First-principles data

1. C_O defect near the interface between amorphous HfO<sub>2</sub> and the amorphous InGa<sub>3</sub>Zn<sub>2</sub>O<sub>8</sub> beneath it, 0.1 Å into the amorphous HfO2 from interface 1: TASK (remark: one site in one model; shallow levels aren't counted; includes a wider rearrangement of the stack; its depth differs with its charge) stable charge state at the a-InGa<sub>3</sub>Zn<sub>2</sub>O<sub>8</sub> VBM 6 e, stable charge q with the Fermi energy at the amorphous InGa<sub>3</sub>Zn<sub>2</sub>O<sub>8</sub> conduction-band edge 2 e